Computed values

crystal & space group & system & method & remark & Fermi contact hyperfine parameter a of ¹¹⁵In [MHz] & anisotropic ¹¹⁵In hyperfine interaction constant b (A∥ = a + 2b) [MHz] \\
\hline
monoclinic GaInO4Zn & P2/m & Os-for-Ga substitution, Ga and Zn ordered in rows, charge 0, spin 3/2, about Cs symmetry, nucleus: In with 6 O at 2.14 to 2.24 Å, 3.63 Å from the atom with the most spin, mean of 2 alike & DD-PBE0 on HSE06 geometries & rough, as it's sensitive to the k-mesh; the isotropic part lacks core polarization & 15.4 & 0.98 \\
bixbyite In2O3 & Ia-3 & Zr-for-In substitution paired with an In-site vacancy, charge -1, spin 1/2, on the In site with 6 O at a mean 2.18 Å and the In site with 6 O at a mean 2.19 Å, about C1 symmetry, nucleus: In with 6 O at 2.06 to 2.30 Å, 2.3 Å from the atom with the most spin & DD-PBE0 on HSE06 geometries & this charge is never the stable one; the isotropic part lacks core polarization & -142 & -1.93 \\